YMoN₃ [C2/c]
functional: r²SCAN, without spin-orbit coupling, over all directions
electron effective mass m*: 1.64 m_e